Crystal  Space group  Case  Functional  Remark  Result  lab value
monoclinic Cu₈Pt₃  C2/m, monoclinic  Co incorporated on the Pt sublattice (next to 11 Cu and 1 Pt), 1-in-9 replacement  r2SCAN meta-GGA  -  density of states within about 0.4 eV of the Fermi energy 0.340 states/eV per atom; electron spin polarization in an energy window around EF -6.54 %; total spin magnetic moment of the cell 1.937 μB; largest single-site spin moment (m_max) 1.954 μB  -
YCrO4  I41/amd  (110) surface, 5.0 Å film  HSE06 hybrid DFT  -  largest single-site spin moment (m_max) 1.005 μB  -
(010) monoclinic Sn₃Pd₂Sr₃ surface  C2/m, monoclinic  slab thickness = 4.7 Å  HSE06 hybrid DFT  doubtful: it includes the strain energy of another functional's geometry  surface energy γ 0.9 J/m^2  -
(11-20) trigonal ordered Hg₀.₂₅Zn₀.₇₅S surface  P3m1, trigonal  slab thickness = 5.8 Å  HISS  doubtful: it includes the strain energy of another functional's geometry  surface energy γ 0.4 J/m^2  -
monoclinic Al₅NAs₄  Cm, monoclinic  neutral vacant Al site (site 1 of 5), cell size N_atoms = 30  DFT (PBEsol)  doubtful  total spin magnetic moment of the cell 0.261 μB; largest single-site spin moment (m_max) 0.031 μB  -
Sc4InGaN2  P-6m2  -  HSE06 hybrid DFT  -  density of states within about 0.2 eV of the Fermi energy 0.414 states/eV per atom  -
(110) tetragonal Ni₄TiMg₃ surface  P4/mmm, tetragonal  slab thickness = 8.4 Å  r2SCAN meta-GGA  -  density of states within about 0.2 eV of the Fermi energy 0.628 states/eV per atom  -
orthorhombic MoW₆Ta₅  Immm, orthorhombic  -  r2SCAN meta-GGA  -  lattice constant a 4.551 Å; b lattice parameter 6.428 Å; cell parameter along the c axis 13.62 Å  -
phi-In₂Ag  I4/mcm, tetragonal  Cd incorporated on the Ag sublattice, doped with 25% cadmium  HSE06 hybrid DFT  -  density of states within about 0.4 eV of the Fermi energy 0.342 states/eV per atom  -
hexagonal Rh₃MgCa₂  P6₃/mmc, hexagonal  -  r2SCAN meta-GGA  -  density of states within about 0.4 eV of the Fermi energy 0.785 states/eV per atom  -
Zr3GaC  Cmcm  -  HISS  -  theoretical band-gap energy 0.0 eV  -
monoclinic Ru₂CaS₅O  Cm, monoclinic  -  r2SCAN meta-GGA  -  density of states within about 0.4 eV of the Fermi energy 0.409 states/eV per atom  -
delafossite CoPdO₂  -  Rh incorporated on the Co sublattice, 1-in-7 replacement  rMS-RPBEl  doubtful: it includes the strain energy of another functional's geometry  energy of substitution 1.6 eV  -
monoclinic AlIn₂Sc₃N₆  P2/m, monoclinic  -  DFT (PBEsol)  -  isotropic shear modulus μ (Hill approximation) 134.9 GPa; Young's modulus E in the Hill approximation 331.4 GPa; νH 0.229  -
rutile MoO2  P42/mnm  (101) surface, 7.8 Å film  vdW-DF2  -  magnetic moment per atom 0.2 μB per atom  -
orthorhombic Ti₁₂C₃ON₂  Cmm2, orthorhombic  -  r2SCAN meta-GGA  -  density of states within about 0.4 eV of the Fermi energy 0.506 states/eV per atom; isotropic shear modulus μ (Hill approximation) 125.3 GPa; Young's modulus E in the Hill approximation 311.5 GPa; νH 0.243; longitudinal sound speed in the polycrystalline material 8.800 km s⁻¹; transverse wave speed cT in a polycrystalline solid 5.125 km s⁻¹  -
Ge7Si4C  Cm  neutral Si vacancy (site 3 of 4), 36-atom cell, from the pure elements  r2SCAN+SOC  doubtful: it includes the strain energy of another functional's geometry  E_form 2.2 eV  -
orthorhombic CdTe  Pbca, orthorhombic  -  HLE17  -  theoretical minimum direct energy gap 1.428 eV  CdTe (zinc blende, F-43m): band gap 1.5 eV
(11-20) trigonal Bi₂AcLi₂Rb surface  P-3m1, trigonal  slab thickness = 9.8 Å  BEEF-vdW  -  valence band maximum below the vacuum level 3.5 eV  -
AlGaN2  P3m1  (11-20) surface, 7.9 Å film  HSE06@PBE  -  theoretical band-gap energy 3.4 eV  -
(100) tetragonal CoRuCaSi₂ surface  I-4m2, tetragonal  slab thickness = 6.0 Å  MS-B86bl  -  theoretical band-gap energy 0.0 eV  -
Cr3Si-type Ta₃Si  -  -  PET-OMat-S (machine-learned potential)  -  cell volume per atom 17 A^3/atom  -
triclinic Cd₃Pb₃S₅Se  P1, triclinic  neutral vacant S site (site 4 of 5), 24 atoms per supercell, pure elements as reference  PET-MAD-S 1.6 (machine-learned potential)  -  E_form 2.5 eV  -
tetragonal InPd₁₂Sc₃  P4/mmm, tetragonal  -  DFT (PBEsol)  -  density of states within about 0.4 eV of the Fermi energy 0.701 states/eV per atom; isotropic shear modulus μ (Hill approximation) 63.48 GPa; Young's modulus E in the Hill approximation 169.3 GPa; C11 218.2 GPa; C12 144.2 GPa; C13 145.8 GPa  -
NbZr₂Se₆  -  As incorporated on the Se sublattice (next to 1 Nb and 2 Zr) in a sheet, 1-in-18 replacement  GFN1-xTB (tight binding)  doubtful: the cells may differ in a second way, such as a distortion that only some of them made, so their differences needn't come from the stated change  density of states within about 0.4 eV of the Fermi energy 0.671 states/eV per atom  -
orthorhombic CuBa₂F₆  Cmce, orthorhombic  neutral vacant F site (5-fold site), cell size N_atoms = 36  DFT (PBEsol)  -  theoretical max. energy gap near EF 2.345 eV; theoretical energy separation between the highest filled and lowest empty states 0.000 eV  -
orthorhombic RbC₂N₂I₃  Pmmn, orthorhombic  Te incorporated on the I sublattice (1-fold site), 1-in-12 replacement  DFT (PBEsol)  -  energy of substitution 1.3 eV  -
BaMgS2O8  R-3  -  DSH  -  theoretical max. energy gap near EF 10.71 eV; theoretical energy separation between the highest filled and lowest empty states 10.71 eV  -
(11-20) rhombohedral ScO surface  R-3m, rhombohedral  slab thickness = 9.8 Å  DFT-LDA  doubtful: it includes the strain energy of another functional's geometry  surface energy γ 1.3 J/m^2  -
monoclinic Zn₆Ag₅Au  C2/m, monoclinic  -  DFT (PBEsol)  -  incompressibility 117 GPa  -
(0001) rhombohedral Sn₄Ni₃ surface  R-3m, rhombohedral  slab thickness = 8.7 Å  r2SCAN meta-GGA  -  avg. NN distance rNN 2.540 Å; slab thickness between the outermost nuclei 6.773 Å; shortest interatomic distance 2.456 Å  -
(001) tetragonal Ga₄La₉ surface  I4/m, tetragonal  slab thickness = 7.6 Å  optB88-vdW  -  theoretical band-gap energy 0.0 eV  -